DFT results

When CdSn3O4 (Pmm2, No. 25) is calculated with r²SCAN+D3(BJ), the cell volume per atom is 17 Å^3/atom.
We ran r2SCAN on Cs3CuS (P63/mmc, No. 194) and found that its cell volume per atom is 54 Å^3/atom.
We ran r2SCAN on Ni4GeSi3 (P21, No. 4) and found that its cell volume per atom is 12 Å^3/atom.
We ran rev-vdW-DF2 on TiTaNbC3 (P-3m1, No. 164) (P-3m1 order with 0% unlike pairs) and found that its cell volume per atom is 11 Å^3/atom.